{"formula": "YPt2B2C", "sg": "I4/mmm", "case": "+1% uniaxial strain along [001]", "xc": "mBEEF", "electronic density of states near the Fermi level (within about 0.2 eV) [states/eV per atom]": 0.334}
{"formula": "HfWS2Te2", "sg": "P3m1", "xc": "SCAN", "electronic density of states near the Fermi level (within about 0.2 eV) [states/eV per atom]": 0.233}
{"formula": "Ti₆FeGa₂", "sg": "P-62m", "xc": "hybrid DFT (HSE06)", "electronic density of states near the Fermi level (within about 0.2 eV) [states/eV per atom]": 0.798}
{"formula": "Zn₂ScPd₃", "sg": "P4/mmm", "xc": "vdW-DF-C09", "electronic density of states near the Fermi level (within about 0.2 eV) [states/eV per atom]": 0.310}